Calculated properties

NbSSe, 2D slab, ΔL/L0 = +1.5% along the in-plane direction orthogonal to a shortest lattice vector, other dimensions clamped; RPBE+SOC; density of states within about 0.2 eV of the Fermi energy: 0.946 states/eV per atom
PtCu2Al3 (Fmm2, no. 42), under an applied pressure of 4.5 GPa; GGA-PBEsol; density of states within about 0.2 eV of the Fermi energy: 0.348 states/eV per atom
TaNb2N3 (Cm, no. 8), (001) in-plane biaxial strain of -2.4%; r²SCAN+rVV10; density of states within about 0.2 eV of the Fermi energy: 0.060 states/eV per atom
Ba2MgOsO6 (Fm-3m, no. 225), under an applied pressure of 3 GPa; WC; density of states within about 0.2 eV of the Fermi energy: 0.501 states/eV per atom; spin polarisation in the vicinity of the Fermi level: 57.07 %; maximum atom-resolved spin moment: 0.943 Bohr magnetons
ReB2-type RuB2 (P63/mmc); r²SCAN+rVV10; density of states within about 0.2 eV of the Fermi energy: 0.331 states/eV per atom
SnPb3 (P-4m2, no. 115); DFT-LDA; density of states within about 0.2 eV of the Fermi energy: 0.264 states/eV per atom
rock-salt TiC; PBE+SOC; density of states within about 0.2 eV of the Fermi energy: 0.148 states/eV per atom
CdZnGe (P-6m2), at 8 GPa; DFT-LDA; density of states within about 0.2 eV of the Fermi energy: 0.349 states/eV per atom
AuPb2 (I4/mcm, no. 140); r²SCAN; density of states within about 0.2 eV of the Fermi energy: 0.372 states/eV per atom
rock-salt TiN (Fm-3m, no. 225); r²SCAN; density of states within about 0.2 eV of the Fermi energy: 0.411 states/eV per atom; mean magnitude of the group velocity on the Fermi surface: 7.246 10⁵ m/s
MoReS2Se2, 2D slab, uniaxial strain εyy = +4.5%, y in-plane and ⊥ shortest lattice vector; WC; density of states within about 0.2 eV of the Fermi energy: 0.496 states/eV per atom
Fe2SbPSe6, sheet; GGA-PBE; density of states within about 0.2 eV of the Fermi energy: 0.834 states/eV per atom; spin polarisation in the vicinity of the Fermi level: -78.28 %; maximum atom-resolved spin moment: 0.823 Bohr magnetons
Co2PtSi6 (Immm, no. 71), using the Co2NiSi6 cell parameters; r²SCAN; density of states within about 0.2 eV of the Fermi energy: 0.209 states/eV per atom
TiZrN2 (P-6m2); DFT-LDA; density of states within about 0.2 eV of the Fermi energy: 0.272 states/eV per atom; mean magnitude of the group velocity on the Fermi surface: 5.142 10⁵ m/s
Pb6GaBi (R-3m, no. 166); GGA-PBE; density of states within about 0.2 eV of the Fermi energy: 0.625 states/eV per atom
TiMoN2 (P-3m1, no. 164); rev-vdW-DF2 (remark: doubtful); density of states within about 0.2 eV of the Fermi energy: 0.279 states/eV per atom
RuNbO4 (Cmmm), +1.2% uniaxial strain along [100]; DFT-LDA; density of states within about 0.2 eV of the Fermi energy: 0.736 states/eV per atom; strain energy Es: 1.723 meV/atom; applied uniaxial stress (σ > 0 for tension): 4.227 GPa
rutile RhO2; r²SCAN; density of states within about 0.2 eV of the Fermi energy: 0.592 states/eV per atom
WTiS2Te2 (P-6m2, no. 187); DFT-LDA; density of states within about 0.2 eV of the Fermi energy: 0.630 states/eV per atom; maximum atom-resolved spin moment: 0.000 Bohr magnetons
alpha-Hf, (10-10) in-plane biaxial strain of -0.75%; GGA-PBEsol; density of states within about 0.2 eV of the Fermi energy: 0.787 states/eV per atom; mean magnitude of the group velocity on the Fermi surface: 3.966 10⁵ m/s; strain energy Es: 1.957 meV/atom; mean in-plane normal stress in the tension-positive convention: -1.771 GPa
HfMoN2 (P-3m1, no. 164), (11-20) in-plane biaxial strain of -1%; GGA-PBE; density of states within about 0.2 eV of the Fermi energy: 0.293 states/eV per atom; strain energy Es: 4.441 meV/atom; mean in-plane normal stress in the tension-positive convention: -6.532 GPa
Ca2Au2Pb (P4/mbm, no. 127), +1% uniaxial strain parallel to [110]; GGA-PBE; density of states within about 0.2 eV of the Fermi energy: 0.423 states/eV per atom; applied uniaxial stress (σ > 0 for tension): 0.616 GPa
ZrTe (F-43m, no. 216); revTPSS; density of states within about 0.2 eV of the Fermi energy: 1.582 states/eV per atom; mean magnitude of the group velocity on the Fermi surface: 2.458 10⁵ m/s; E − E(Pnma): 976.1 meV/atom
rock-salt HgTe (Fm-3m), started as R-3m; rSCAN; density of states within about 0.2 eV of the Fermi energy: 0.529 states/eV per atom; mean magnitude of the group velocity on the Fermi surface: 8.051 10⁵ m/s